First-principles data

We ran r2SCAN meta-GGA on the Mg1 Pb3 S2 Se2(11-20) surface in R3m, no. 160 (6.2 Å film) (remark: doubtful: it includes the strain energy of another functional's geometry) and found that its specific surface energy is 0.52 J/m².
When Co2 Fe1 Mn1 Ni4 in P-4m2, no. 115 is calculated with DFT (PBEsol), the density of electronic states g(E) within roughly 0.4 eV on either side of the Fermi level is 1.098 states/eV per atom, the spin polarisation of the electronic states near the Fermi level is -4.95 % and the largest on-site spin moment is 2.850 μ_B.